Computed values

gallium arsenide [F-43m], ordered P-for-As substitution (1 per 4 As sites), cell formula Ga4As3P, SG P-43m, charge 0, shear plane (111), shear direction [11-2], other σij = 0 / r2SCAN / d(Ga–As) of the most stretched bond at shear strain γ = 38.5%: 2.564 Å / d(Ga–As) of the most stretched bond at shear strain γ = 42%: 2.580 Å / d(Ga–As) of the most stretched bond at shear strain γ = 45.5%: 2.597 Å / d(Ga–As) of the most stretched bond at shear strain γ = 49%: 2.601 Å